Simulation summary

Crystal, Space group, Case, Method, Remark, Result
RhVGe, No. 216, "temperature: 300, grain: 20", Boltzmann equation in r²SCAN+rVV10, -, "direction-averaged lattice contribution to the thermal conductivity at 300 K from Boltzmann transport theory at the r2SCAN level 29.79 W m-1 K-1; minimum over directions of the lattice thermal conductivity κl at 300 K from r2SCAN Boltzmann transport 29.79 W m-1 K-1; κL,max/κL,min at 300 K (r2SCAN, BTE) 1.00; r2SCAN BTE mode-averaged phonon linewidth normalized by frequency at 300 K 0.31 %; Wigner coherence term as a fraction of the total lattice thermal conductivity at 300 K (r2SCAN, Boltzmann transport) 0.66 %; average lattice thermal conductivity at 300 K for a grain size of 20 nm (r2SCAN+rVV10) 6.96 W m-1 K-1"
HgAsP, No. 33, temperature: 300, Boltzmann equation in r²SCAN, -, "direction-averaged lattice contribution to the thermal conductivity at 300 K from Boltzmann transport theory at the r2SCAN level 1.04 W m-1 K-1; minimum over directions of the lattice thermal conductivity κl at 300 K from r2SCAN Boltzmann transport 0.75 W m-1 K-1; κL,max/κL,min at 300 K (r2SCAN, BTE) 1.77; r2SCAN BTE mode-averaged phonon linewidth normalized by frequency at 300 K 2.25 %; Wigner coherence term as a fraction of the total lattice thermal conductivity at 300 K (r2SCAN, Boltzmann transport) 5.90 %"
GaLuO3, No. 185, temperature: 300, Boltzmann equation in r²SCAN, -, "direction-averaged lattice contribution to the thermal conductivity at 300 K from Boltzmann transport theory at the r2SCAN level 15.23 W m-1 K-1; smallest principal value of the lattice thermal conductivity tensor at 300 K calculated with the r²SCAN functional 14.2 W m-1 K-1; κL,max/κL,min at 300 K (r2SCAN, BTE) 1.21; r2SCAN BTE mode-averaged phonon linewidth normalized by frequency at 300 K 1.86 %; Wigner coherence term as a fraction of the total lattice thermal conductivity at 300 K (r2SCAN, Boltzmann transport) 4.08 %"
Mg2NbO2F3, Pmn21, temperature: 300, Boltzmann equation in r²SCAN, -, "direction-averaged lattice contribution to the thermal conductivity at 300 K from Boltzmann transport theory at the r2SCAN level 14.65 W m-1 K-1; smallest principal value of the lattice thermal conductivity tensor at 300 K calculated with the r²SCAN functional 4.10 W m-1 K-1; κL,max/κL,min (r2SCAN, 300 K) 6; r2SCAN average phonon linewidth-to-frequency ratio at 300 K 1.0 %; Wigner coherence term as a fraction of the total lattice thermal conductivity at 300 K (r2SCAN, Boltzmann transport) 2.70 %"
Ga2NiAg2Te5, No. 5, temperature: 300, Boltzmann equation in r²SCAN, without scattering by electrons or spins, "direction-averaged lattice contribution to the thermal conductivity at 300 K from Boltzmann transport theory at the r2SCAN level 1.34 W m-1 K-1; minimum over directions of the lattice thermal conductivity κl at 300 K from r2SCAN Boltzmann transport 1.15 W m-1 K-1; κL,max/κL,min at 300 K (r2SCAN, BTE) 1.48"
kesterite ZnCu2SiTe4, -, temperature: 300, Boltzmann equation in r²SCAN, -, "direction-averaged lattice contribution to the thermal conductivity at 300 K from Boltzmann transport theory at the r2SCAN level 7.84 W m-1 K-1; minimum over directions of the lattice thermal conductivity κl at 300 K from r2SCAN Boltzmann transport 7.83 W m-1 K-1; κL,max/κL,min at 300 K (r2SCAN, BTE) 1.00; r2SCAN BTE mode-averaged phonon linewidth normalized by frequency at 300 K 1.15 %; Wigner coherence term as a fraction of the total lattice thermal conductivity at 300 K (r2SCAN, Boltzmann transport) 1.02 %"
kyanite-type Al2GeO5, P-1, temperature: 300, Boltzmann equation in r²SCAN, -, "direction-averaged lattice contribution to the thermal conductivity at 300 K from Boltzmann transport theory at the r2SCAN level 21.44 W m-1 K-1; smallest principal value of the lattice thermal conductivity tensor at 300 K calculated with the r²SCAN functional 18.9 W m-1 K-1; κL,max/κL,min at 300 K (r2SCAN, BTE) 1.28; r2SCAN BTE mode-averaged phonon linewidth normalized by frequency at 300 K 0.80 %; Wigner coherence term as a fraction of the total lattice thermal conductivity at 300 K (r2SCAN, Boltzmann transport) 2.95 %"
Sn3Ir4LaSb9, No. 146, temperature: 300, Boltzmann equation in r²SCAN+rVV10, -, "direction-averaged lattice contribution to the thermal conductivity at 300 K from Boltzmann transport theory at the r2SCAN level 2.91 W m-1 K-1; minimum over directions of the lattice thermal conductivity κl at 300 K from r2SCAN Boltzmann transport 2.88 W m-1 K-1; κL,max/κL,min at 300 K (r2SCAN, BTE) 1.03; r2SCAN BTE mode-averaged phonon linewidth normalized by frequency at 300 K 0.99 %; Wigner coherence term as a fraction of the total lattice thermal conductivity at 300 K (r2SCAN, Boltzmann transport) 5.64 %"